Computed values

When the (11-20) surface of IrSb (P63/mmc) (8.0 Å film) is calculated with HSE, the calculated band gap is 0.0 eV.
When the (100) surface of Sc4Ru3Co (I4/mmm) (8.9 Å film) is calculated with r²SCAN, the calculated band gap is 0.0 eV.